1. LiVO3 [C2/c]: DFT (PBEsol) mean distance from Li to its 6 nearest neighbours 2.241 Å
2. orthorhombic Na₂LiS₃ [#38]: DFT (PBEsol) mean distance from Li to its 6 nearest neighbours 2.773 Å